First-principles data

## LaMoO4 (I4_1/amd)
HSE results
magnetic moment per atom: 0.17 Bohr magnetons per atom

## Cr3Se8Te (P-3m1)
rev-vdW-DF2 results
magnetic moment per atom: 0.56 Bohr magnetons per atom

## CoAl5 (P-3m1), (10-10) surface, 9.7 Å film
r²SCAN results
magnetic moment per atom: 0.19 Bohr magnetons per atom

## FePtNi, (100) film, about 8 Å thick (on the ordered crystal's own axes), with Pd for the outermost Fe
optB86b-vdW results
magnetic moment per atom: 0.86 Bohr magnetons per atom